Q: What does vdW-DF give for the neutral point defect Va_O (site 2 of 3) in VIrO₅ [C2/c, #15] (28-atom supercell)?
A: The DOS within ~0.4 eV of EF is 0.446 states/eV per atom.

Q: What does CAM-B3LYP give for the neutral point defect Ti_Si in TiSiC₂ [P4̄m2, #115] (32-atom supercell)?
A: The calculated largest eigenvalue gap in the neighborhood of the Fermi level is 4.213 eV and the calculated ε(lowest unoccupied) − ε(highest occupied) is 4.213 eV.

Task: estimate the PBEsol result for a (112̄0) slab of MnFe₃Co₃ [R3m, #160] (3.7 Å slab) (remark: doubtful).
Answer: mean nearest-neighbor separation 2.327 Å, slab thickness between the outermost nuclei 2.700 Å and smallest interatomic separation 2.233 Å

Task: estimate the PBEsol result for the neutral point defect Ge_Pt in Pt₃Pd₃GeSi₂ [P3, #143] (27-atom simulation cell, with respect to the elemental phases).
Answer: energy of formation 2.59 eV

Task: estimate the PBEsol result for VPt₄Pd₂ [C2/m, #12].
Answer: enthalpy of formation -0.27 eV/atom

Task: estimate the LDA result for a (001) slab of MgZrRh [Pnma, #62] (16.3 Å slab) (remark: doubtful: it includes the strain energy of another functional's geometry).
Answer: specific surface energy 2.04 J/m²

Task: estimate the WC result for the point defect Zn_Al in AlSnO₃ [P3̄1m, #162] (sublattice concentration 1/6).
Answer: net spin magnetic moment per cell 0.999 μB and highest spin magnetic moment among all atomic sites 0.138 μB

Task: estimate the PBEsol result for TiAl₇ [P2/m, #10].
Answer: DOS within ~0.4 eV of EF 0.485 states/eV per atom

Task: estimate the PBEsol result for the neutral point defect In_Zn in CaZnIn [P31m, #157] (27-atom simulation cell, with respect to the elemental phases).
Answer: energy of formation -0.43 eV

Q: What does MACE-MPA-0 (machine-learned potential) give for Y₂Ni₂Sn [Immm, #71]?
A: The V/N is 20.1 Å³ per atom.

Q: What does r²SCAN give for the point defect As_Cu in stannite Cu₂HgSnS₄ (sublattice concentration 1/8)?
A: The ΔE_sub is 2.61 eV.

Task: estimate the optPBE-vdW result for TaRu [P4/mmm].
Answer: DOS within ~0.4 eV of EF 1.003 states/eV per atom

Q: What does HISS+SOC give for a sheet of Sb2SSeI2 [Pm] (2 layers)?
A: The electron effective mass m* is 0.29 mₑ.

Task: estimate the r²SCAN result for a (100) slab of Mg₅Sc₃ [I4/mmm, #139] (10.0 Å slab).
Answer: specific surface energy 1.07 J/m²

Task: estimate the r²SCAN result for ordered W₀.₆Mo₀.₄ [Fmmm, #69].
Answer: unit-cell parameter a 3.164 Å, lattice parameter b 4.491 Å, c-axis lattice parameter 22.34 Å, calculated density 15.56 g/cm³, mean nearest-neighbor separation 2.736 Å and smallest interatomic separation 2.735 Å

Q: What does r²SCAN give for the neutral point defect Va_As in Sc₈SiAs₃Te₄ [R3̄m, #166] (32-atom simulation cell, with respect to the elemental phases)?
A: The energy of formation is 4.34 eV.